Simulation summary

Compound & Symmetry & Method & Remark & Incompressibility [GPa] & experiment \\
\hline
Zr2HfGeO8 & I-4 & r2SCAN meta-GGA & - & 222 & - \\
Sc5InN6 & Pmmm & PET-OMAD-S (machine-learned potential) & - & 196 & - \\
Cu2NiPt & P4/mmm & GGA-PBEsol & - & 213 & - \\
FeNiZn$_{2}$ & P4/mmm & SevenNet-0 (machine-learned potential) & doubtful: it relaxed to a cell whose proportions differ from the given one's by over 8% & 134 & - \\
YAg$_{2}$Si$_{2}$ & I4/mmm & GGA-PBEsol & - & 114 & - \\
AuGa2AlSb4 & C2/m & MACE-MPA-0 (machine-learned potential) & - & 44 & - \\
Cu6In2N & Fm-3m & GGA-PBEsol & - & 133 & - \\
NbIrAl$_{2}$ & P4/mmm & r2SCAN meta-GGA & - & 190 & - \\
Ni$_{2}$WCu & P4/mmm & PET-OMAD-S (machine-learned potential) & - & 212 & - \\
AgBTe$_{2}$ & C2/m & GGA-PBEsol & - & 41 & - \\
Ta$_{2}$AgPd$_{3}$ & Pm & r2SCAN meta-GGA & - & 205 & - \\
Ga8P3As4Sb & Pm & GFN1-xTB (tight binding) & - & 61 & - \\
RbMg$_{4}$P$_{2}$Bi & P4/mmm & GGA-PBEsol & - & 26 & - \\
NbPd$_{6}$Sn & P4/mmm & GGA-PBEsol & - & 197 & - \\
CuGaSe2 & P63/mmc & GGA-PBEsol & - & 60 & CuGaSe2 (chalcopyrite, I-42d): bulk modulus 71 GPa \\
YTlTeS & C2/m & PET-OMAD-S (machine-learned potential) & - & 39 & - \\